Formula	Case	Theory	Remark	W 4f7/2 BE (vs. E_F, one-point calibration to experiment) [eV]	W 4f7/2 relative binding energy (substrate line set to zero) [eV]
bare W(110)	surface W atom (bonded to H and 10 W, and to C and Al of the adsorbate; 0.1 Å above the adsorbate-free surface's top heavy atom) beside intact adsorbed AlMe3, coverage 0.88 per nm²	PBEsol ΔSCF on r2SCAN+rVV10 geometries	its lab check passed, but had no case like this; at best metastable, as a reacted form is lower	31.28	-0.11